Simulation summary

compound & system & method & remark & d(Si–Si) at the TS (bond formed) [Å] & d(H–Si) at the TS (bond formed) [Å] & transition-state interatomic distance of the Si–H bond broken in the reaction [Å] & lower bound on the TS imaginary frequency [cm-1] \\
\hline
otherwise H-terminated Si(001)-(2×1) with nonrebonded SB steps & reaction SiH3Cl(g) → SiH2Cl* + H* (dissociative adsorption) at two neighbouring atoms of a step's edge (bare Si and bare Si), 4.73 nm² cell & r2SCAN+rVV10 & its electronic state is in doubt & 3.49 & 2.09 & 1.53 & 187 \\